Calculated properties

ordered Zr0.5Ti2.5O (Imm2, #44)
functional: r2SCAN+D3(BJ)-ATM
remark: doubtful: the cell and its end members may not have kept one structure
energy of mixing from Zr3O and Ti3O in the R-3c structure: -2.993 meV/atom

Sn2Si2CGe3 (Amm2)
functional: GGA-PBEsol
transverse speed of sound in a polycrystal: 2.845 km/s
elastic Debye temperature: 338.0 K